Computed values

* In1 Nb1 S3 (P21/m): r2SCAN+D3(BJ) minimum first-shell distance around Nb 2.529 Å, maximum first-shell Nb–neighbour separation r_max 2.626 Å
* Al2 Ga3 Hf3 (Pmmm): r2SCAN+SOC formation enthalpy -0.45 eV/atom